First-principles data

At the r²SCAN level, the (001) AlGaHf surface (P4/nmm) (14.0 Å film) shows a work function of 4.13 eV.
At the TASK level, an atomically thin sheet of GaSF (R3m) (1 layer) (remark: doubtful) shows an ionization potential of 7.53 eV.
According to HSE, the (010) ordered Mg0.25Cd0.75Te surface (Cm) (6.9 Å film) has a conduction band minimum below the vacuum level of 3.27 eV.
According to GGA-PBEsol, a substitutional Ba impurity at the Sr site in Ir4YSr (F-43m) (1 in 4) has a near-Fermi-level density of states (DOS, window half-width ≈ 0.4 eV) of 0.778 states/eV per atom.
According to r²SCAN, a substitutional Li impurity at the Si site in TaSi2 (P3_212) (1 in 18) has a near-Fermi-level density of states (DOS, window half-width ≈ 0.4 eV) of 0.256 states/eV per atom.
According to r²SCAN, a substitutional C impurity at the B site in Ru2Y2BSi2 (C2/m) (1 in 4) has an a of 10.79 Å, a b lattice parameter of 4.120 Å, a unit cell dimension c of 6.906 Å, an average distance from the dopant site to its 2 nearest neighbors of 1.876 Å and a per-atom volume change ΔV/V_0 of -0.688 %.
According to GGA-PBEsol, a substitutional Ru impurity at the Fe site (next to 2 Se and 4 Te) in ordered FeTe1.5Se0.5 (Pm) (1 in 8) has a near-Fermi-level density of states (DOS, window half-width ≈ 0.4 eV) of 0.284 states/eV per atom.
According to rMS-RPBEl, the (100) surface of SrScIn (P4/nmm) (4.9 Å film) (remark: doubtful: it includes the strain energy of another functional's geometry) has a specific surface energy of 0.77 J/m^2.